{"formula": "Al5N2Sb2As", "sg": "C2", "xc": "PET-MAD-S 1.6 (machine-learned potential)", "formation energy [eV/atom]": -0.53}
{"formula": "SnCdO2", "sg": "P4mm", "xc": "r2SCAN+D3(BJ)", "formation energy [eV/atom]": -1.14}
{"formula": "SiGe3", "sg": "C2/m", "xc": "DFT-LDA", "formation energy [eV/atom]": 0.01}
{"formula": "Cu3Mn3BiSb2", "sg": "P3m1", "xc": "GGA-PBE", "remark": "doubtful: it includes the strain energy of another functional's geometry", "formation energy [eV/atom]": 0.17}
{"formula": "Na6SiTe", "sg": "Pmmm", "xc": "PET-OMAD-S (machine-learned potential)", "formation energy [eV/atom]": -0.17}
{"formula": "Al3As2Sb", "sg": "Imm2", "xc": "GGA-PBE", "formation energy [eV/atom]": -0.36}
{"formula": "Hf3Ti3NiAl2", "sg": "Amm2", "xc": "GGA-PBEsol", "formation energy [eV/atom]": -0.29}
{"formula": "Ca2Fe2SiO7", "sg": "P2_1", "xc": "PBE+U", "formation energy [eV/atom]": -2.69}
{"formula": "BaLi2S2", "sg": "P-3m1", "xc": "GGA-PBE", "formation energy [eV/atom]": -1.61}
{"formula": "Al3B5P8", "sg": "P3m1", "xc": "PBE+D3(BJ)", "formation energy [eV/atom]": 0.04}
{"formula": "BaNiZn", "sg": "Pnma", "xc": "GGA-PBE", "formation energy [eV/atom]": -0.09}
{"formula": "Sc3AlO6", "sg": "Cm", "xc": "revTPSS", "remark": "doubtful: it includes the strain energy of another functional's geometry", "formation energy [eV/atom]": -3.31}
{"formula": "La5ScO9", "sg": "R3", "xc": "rSCAN", "remark": "doubtful: it includes the strain energy of another functional's geometry", "formation energy [eV/atom]": -3.73}
{"formula": "Ti3Hf2C2N3", "sg": "Imm2", "xc": "LAK", "remark": "doubtful: it includes the strain energy of another functional's geometry", "formation energy [eV/atom]": -1.50}
{"formula": "AuGaS2", "sg": "P-6m2", "xc": "SevenNet-0 (machine-learned potential)", "remark": "doubtful: it includes the strain energy of another functional's geometry", "formation energy [eV/atom]": -0.22}
{"formula": "NiV2P2O10", "sg": "P2_1/c", "xc": "PBE+U", "formation energy [eV/atom]": -2.48}
{"formula": "RuNiGe2", "sg": "P21", "xc": "SevenNet-l3i5 (machine-learned potential)", "formation energy [eV/atom]": -0.29}
{"formula": "CdGeCS", "sg": "Pmm2", "xc": "GGA-PBE", "formation energy [eV/atom]": 0.30}
{"formula": "WMoAl10", "sg": "P312", "xc": "GGA-PBEsol", "formation energy [eV/atom]": -0.20}
{"formula": "KLaSn2O6", "sg": "P4/mmm", "xc": "DFT-LDA", "remark": "doubtful: it includes the strain energy of another functional's geometry", "formation energy [eV/atom]": -2.49}
{"formula": "ScSr2VO6", "sg": "P4/mmm", "xc": "GGA-PBE", "formation energy [eV/atom]": -2.89}
{"formula": "SiZr3O8", "sg": "R-3m", "xc": "GGA-PBEsol", "formation energy [eV/atom]": -3.03}
{"formula": "LiMnSn2F11", "sg": "C2/m", "xc": "PBE+U", "formation energy [eV/atom]": -2.89}
{"formula": "KNa5NiO4", "sg": "Cc", "xc": "PBE+U", "formation energy [eV/atom]": -1.34}
{"formula": "BaCaRu2O6", "sg": "Imm2", "xc": "MACE-MPA-0 (machine-learned potential)", "formation energy [eV/atom]": -1.87}
{"formula": "WMoTe4", "sg": "P-6m2", "xc": "r2SCAN+rVV10", "formation energy [eV/atom]": -0.19}
{"formula": "In8P2As3Sb3", "sg": "P3m1", "xc": "r²SCAN", "remark": "doubtful: it includes the strain energy of another functional's geometry", "formation energy [eV/atom]": -0.29}
{"formula": "VTaC2", "sg": "P-6", "xc": "GGA-PBE", "formation energy [eV/atom]": -0.03}
{"formula": "YSc2In3N6", "sg": "P3m1", "xc": "GGA-PBEsol", "formation energy [eV/atom]": -0.92}
{"formula": "GeScSbSe4", "sg": "I-4m2", "xc": "rev-vdW-DF2", "formation energy [eV/atom]": -0.66}
{"formula": "PbSnPAs", "sg": "R3m", "xc": "AM05+SOC", "remark": "doubtful: it includes the strain energy of another functional's geometry", "formation energy [eV/atom]": 0.22}
{"formula": "PtNi3Al4", "sg": "Pm", "xc": "SevenNet-l3i5 (machine-learned potential)", "formation energy [eV/atom]": -0.72}